- amorphous Ga-Zn-O with Ga:Zn = 1:5, Zn atom (bonded to 4 O; 3.33 Å from the defect) at interstitial H (charge -1; as H on metal; nearest metals Zn at 1.7 Å, Zn at 1.8 Å, Zn at 2.6 Å, Zn at 3.3 Å and Zn at 3.3 Å): HSE06 on r2SCAN geometries (remark: such values missed their lab check; a learned potential made the glass; usually not the lowest form at this charge) quadrupole coupling C_Q of ⁶⁷Zn -20.4 MHz